{"compound": "wurtzite Zn0.67Mg0.33O with Sc on 4.17% of the cation sites and compensating vacancies on 2.08% of the cation sites", "system": "stress-free, one quasi-random Zn29Mg16Sc2O48 cell", "method": "r2SCAN meta-GGA", "remark": "not checked against measurements", "static dielectric constant in the c-plane, strain-clamped": 7.32, "κ_33 (static, fixed strain)": 10.32}
{"compound": "wurtzite Al0.75Sc0.25N with Mg on 2.08% of the cation sites and Hf on 2.08% of the cation sites", "system": "stress-free, one quasi-random Al34Sc12HfMgN48 cell", "method": "DFT-LDA", "static dielectric constant in the c-plane, strain-clamped": 9.53, "κ_33 (static, fixed strain)": 12.88}
{"compound": "vacancy-compensated Ca-doped wurtzite GaN (Ca on 12.5% of cation sites, vacancies on 4.17% of N sites)", "system": "stress-free, Ga42Ca6N46 SQS supercell, one configuration", "method": "HSE06 hybrid DFT", "remark": "not checked against measurements", "static dielectric constant in the c-plane, strain-clamped": 10.35, "κ_33 (static, fixed strain)": 12.57}
{"compound": "lutetium-doped wurtzite Ga0.75Sc0.25N (2.08% of cation sites)", "system": "stress-free, Ga35Sc12LuN48 SQS supercell, one configuration", "method": "HSE06 hybrid DFT", "remark": "not checked against measurements", "static dielectric constant in the c-plane, strain-clamped": 10.12, "κ_33 (static, fixed strain)": 12.28}
{"compound": "gadolinium-doped wurtzite Al0.83Sc0.17N (16.7% of cation sites)", "system": "stress-free, Al32Sc8Gd8N48 SQS supercell, one configuration", "method": "GGA-PBEsol", "static dielectric constant in the c-plane, strain-clamped": 10.82, "κ_33 (static, fixed strain)": 13.86}
{"compound": "boron-doped wurtzite GaN (8.33% of cation sites)", "system": "(0001) film, -1% epitaxial strain, one Ga44B4N48 SQS supercell", "method": "DFT-LDA", "remark": "not checked against measurements", "static dielectric constant in the c-plane, strain-clamped": 9.55, "κ_33 (static, fixed strain)": 10.85}
{"compound": "AlN (wurtzite), La content 16.7% of all cation sites, La in alternate (0001) layers only", "system": "no external stress, supercell composition Al40La8N48", "method": "r2SCAN+rVV10", "static dielectric constant in the c-plane, strain-clamped": 11.57, "κ_33 (static, fixed strain)": 11.61}
{"compound": "oxygen-doped wurtzite AlN (6.25% of the anion sites) with 2.08% compensating cation vacancies", "system": "no external stress, supercell composition Al47N45O3", "method": "r2SCAN+rVV10", "static dielectric constant in the c-plane, strain-clamped": 7.55, "κ_33 (static, fixed strain)": 9.19}
{"compound": "wz-GaN:Mg,Ta with 25% Mg and 12.5% Ta as percentages of all cation sites", "system": "stress-free, Ga30Mg12Ta6N48 SQS supercell, one configuration", "method": "GGA-PBEsol", "remark": "not checked against measurements", "static dielectric constant in the c-plane, strain-clamped": 10.97, "κ_33 (static, fixed strain)": 12.83}
{"compound": "wurtzite polymorph of Zn0.67Mg0.33O missing 2.08% of its lattice oxygen with the resulting vacancies uncompensated", "system": "stress-free, Zn32Mg16O47 SQS supercell, one configuration", "method": "r2SCAN+rVV10", "remark": "not checked against measurements", "static dielectric constant in the c-plane, strain-clamped": 7.62, "κ_33 (static, fixed strain)": 8.54}
{"compound": "wurtzite ZnO with Ca on 8.33% of the cation sites", "system": "(0001) film at -3% biaxial strain, one quasi-random Zn44Ca4O48 cell", "method": "GGA-PBEsol", "remark": "not checked against measurements", "static dielectric constant in the c-plane, strain-clamped": 9.23, "κ_33 (static, fixed strain)": 9.95}
{"compound": "boron-doped wurtzite AlN (16.7% of cation sites)", "system": "(0001) film, 0% epitaxial strain, one Al40B8N48 SQS supercell", "method": "r2SCAN meta-GGA", "remark": "not checked against measurements", "static dielectric constant in the c-plane, strain-clamped": 8.73, "κ_33 (static, fixed strain)": 10.12}